ZnPdTi [P-3m1]
functional: r2SCAN
volume: 15.1 Å³/atom